orthorhombic Ga3V7H2 in Cmmm
functional: DFT-r2SCAN
3d-projected electron count per V site in the occupied bands: 4.0
band center ε_3d − EF of occupied V states: -1.73 eV
4s-projected electron count per Ga site in the occupied bands: 1.1
band center ε_4s − EF of occupied Ga states: -7.38 eV
4p-projected electron count per Ga site in the occupied bands: 2.6
band center ε_4p − EF of occupied Ga states: -3.14 eV

Na2FeReO6 in R-3
functional: r²SCAN+U shifted to the HSE06 gap
refractive index extrapolated to infinite wavelength: 2.47
electronic dielectric constant: 6.12
refractive index at 589 nm: 2.72
long-wavelength birefringence: 0.024
589 nm birefringence: 0.059
lowest photon energy with direct absorption coefficient α_dir ≥ 1 μm⁻¹: 2.74 eV

monoclinic FeCoBrCl4 in C2/m
functional: DFT-HSE06
theoretical min. direct gap: 2.34 eV

orthorhombic NiHfSc in Pnma
functional: DFT-r2SCAN
interband contribution to ε2 at 0.5 eV: 49
interband contribution to ε2 at 0.75 eV: 28
interband contribution to ε2 at 1 eV: 25
interband contribution to ε2 at 1.25 eV: 26
interband contribution to ε2 at 1.5 eV: 24
interband contribution to ε2 at 2 eV: 17

trigonal RhSrTeO6 in P-31c
functional: DFT-r2SCAN
Vzz(Sr): -5.48 ×10²¹ V/m²
strontium electric field gradient (EFG) asymmetry parameter: 0.41
modulus of the strontium nuclear quadrupole coupling e²Qq/h: 40.4 MHz
position of the highest-frequency peak in the strontium NQR spectrum: 6.65 MHz
Vzz(Rh): -18.4 ×10²¹ V/m²
rhodium electric field gradient (EFG) asymmetry parameter: 0.23

monoclinic Np2MnK2Se6 in C2/m
functional: r²SCAN+rVV10
a-axis hole effective mass: 8.6 mₑ
b-axis hole mass mh,b: 10 mₑ

orthorhombic ZnAuBa2 in Amm2
functional: DFT-r2SCAN
ratio of absorption cross-section to particle volume for a small sphere suspended in water at wavelengths of 400 to 700 nm: 42 μm²/μm³
ratio of absorption cross-section to particle volume for a small sphere suspended in water at wavelengths of 700 to 1350 nm: 6.2 μm²/μm³

tetragonal RuNiP in P4/nmm
functional: DFT-r2SCAN
reflectance at 450 nm: 46 %
reflectance at 550 nm: 54 %
reflectance at 633 nm: 56 %
reflectance at 650 nm: 57 %

IrSI in Pmmn
functional: r²SCAN+rVV10 shifted to the HSE06 gap
lowest photon energy with direct absorption coefficient α_dir ≥ 10 μm⁻¹: 1.60 eV
photovoltaic efficiency limit of a 0.5 μm film from direct optical transitions: 28.1 %

Fr3KPo2 in P-4m2
functional: r²SCAN+rVV10 shifted to the HSE06 gap
refractive index extrapolated to infinite wavelength: 2.04
electronic dielectric constant: 4.18
refractive index at 589 nm: 2.31
long-wavelength birefringence: 0.003
589 nm birefringence: 0.012
lowest photon energy with direct absorption coefficient α_dir ≥ 1 μm⁻¹: 2.22 eV

tetragonal CuNa2RbO2 in I4mm
functional: r²SCAN shifted to the HSE06 gap
lowest photon energy with direct absorption coefficient α_dir ≥ 1 μm⁻¹: 4.18 eV
theoretical excess of the optical onset over the energy gap: 0.90 eV
lowest photon energy with direct absorption coefficient α_dir ≥ 10 μm⁻¹: 5.25 eV
direct optical absorption coefficient α at λ = 589 nm: 0.00 per μm
photovoltaic efficiency limit of a 0.5 μm film from direct optical transitions: 0.1 %

C32H20N4 in P-1
functional: r²SCAN+rVV10
Bader volume averaged over C sites: 10.6 Å^3
Bader volume averaged over H sites: 6.4 Å^3
Bader volume averaged over N sites: 16.8 Å^3